Calculated properties

We ran r²SCAN+U and HSE06 on Ba2NbVO6 (I4/mmm, No. 139) and found that its strongest infrared line is 216 cm-1, its strongest infrared line's intensity is 6542 km/mol, its total infrared intensity is 14840 km/mol and its highest polar longitudinal frequency is 713 cm-1. When CaMg(TeO3)2 (C2/c, No. 15) is calculated with r2SCAN meta-GGA, the strongest infrared line is 601 cm-1, the strongest infrared line's intensity is 1223 km/mol, the total infrared intensity is 5585 km/mol and the highest polar longitudinal frequency is 863 cm-1. When Tl2P2S6 (Immm, No. 71) is calculated with r2SCAN meta-GGA, the strongest infrared line is 532 cm-1, the strongest infrared line's intensity is 1270 km/mol, the total infrared intensity is 3162 km/mol and the highest polar longitudinal frequency is 669 cm-1. We ran r2SCAN meta-GGA on NdGeBO5 (P2_1/c, No. 14) and found that its strongest infrared line is 1112 cm-1, its strongest infrared line's intensity is 1197 km/mol, its total infrared intensity is 6542 km/mol and its highest polar longitudinal frequency is 1208 cm-1. We ran r2SCAN meta-GGA on BaYAgO3 (P21/m) and found that its strongest infrared line is 227 cm-1, its strongest infrared line's intensity is 977 km/mol, its total infrared intensity is 3893 km/mol and its highest polar longitudinal frequency is 615 cm-1. We ran r2SCAN meta-GGA on half-Heusler HfRhSb (F-43m, No. 216) and found that its strongest infrared line is 202 cm-1, its strongest infrared line's intensity is 768 km/mol, its total infrared intensity is 848 km/mol and its highest polar longitudinal frequency is 236 cm-1. We ran r2SCAN meta-GGA on yavapaiite-type SrGe(PO4)2 (C2/m, No. 12) and found that its strongest infrared line is 959 cm-1, its strongest infrared line's intensity is 2221 km/mol, its total infrared intensity is 8760 km/mol and its highest polar longitudinal frequency is 1228 cm-1. When ErCrTeO6 (P-31c, No. 163) is calculated with r²SCAN+U and HSE06, the strongest infrared line is 475 cm-1, the strongest infrared line's intensity is 2271 km/mol, the total infrared intensity is 6563 km/mol and the highest polar longitudinal frequency is 750 cm-1. When PbPdSi(P2O7)2 (P2_1/m, No. 11) is calculated with r2SCAN meta-GGA, the strongest infrared line is 979 cm-1, the strongest infrared line's intensity is 2212 km/mol, the total infrared intensity is 18581 km/mol and the highest polar longitudinal frequency is 1269 cm-1. We ran r2SCAN meta-GGA on Zr3O3N2 (Cmcm, No. 63) and found that its strongest infrared line is 434 cm-1, its strongest infrared line's intensity is 4933 km/mol, its total infrared intensity is 13471 km/mol and its highest polar longitudinal frequency is 782 cm-1. When alpha-NaFeO2-type SrHfN2 (R-3m) is calculated with r2SCAN meta-GGA, the strongest infrared line is 178 cm-1, the strongest infrared line's intensity is 4790 km/mol, the total infrared intensity is 8050 km/mol and the highest polar longitudinal frequency is 569 cm-1. We ran r²SCAN and HSE06 on Sr3O2(AsO4) (Cmc21) and found that its strongest infrared line is 786 cm-1, its strongest infrared line's intensity is 502 km/mol, its total infrared intensity is 4406 km/mol and its highest polar longitudinal frequency is 827 cm-1.